crystal; symmetry; functional; remark; energy of mixing from Ti3NbPd2 and Ti3NbPt2 in the P4/mmm structure [meV/atom]
intermetallic Ti6Nb2Pd3Pt; I4mm; PET-OMAD-S (machine-learned potential); doubtful: the cell and its end members may not have kept one structure; -5.296